Simulation summary

In₃CsBr₄ in Cmmm / r2SCAN / volume: 39.5 Å³ per atom
GaRhV in I4mm / r2SCAN / volume: 13.6 Å³ per atom
SrAsH in P2₁/m, (010) plane strained biaxially by +1.6% / rVV10+SOC / volume: 23.0 Å³ per atom
PtCoW in Imm2, [010] axis strained uniaxially by +1% / PBEsol / volume: 13.5 Å³ per atom
TiGeTe₄ in P2₁2₁2 / MACE-MPA-0 (machine-learned potential) / volume: 28.7 Å³ per atom
Mg3ZnSe2Te2 in Amm2 / r2SCAN+rVV10 / volume: 28.4 Å³ per atom
ordered ZnSe₀.₇₅S₀.₂₅ in P4̄3m / vdW-DF3-opt2 / volume: 22.0 Å³ per atom
MnWB4 in Immm / r2SCAN / volume: 8.6 Å³ per atom
Nb₂HfSrO₈ in P3̄m1 / r2SCAN+D3(BJ) / volume: 16.8 Å³ per atom
Mo₃Nb₅ in P4/mmm / HISS / volume: 16.8 Å³ per atom
Sc4Bi2AsTe in Cmmm / r2SCAN / volume: 25.1 Å³ per atom
PdLaGe₂Si in I4mm / PBEsol / volume: 19.1 Å³ per atom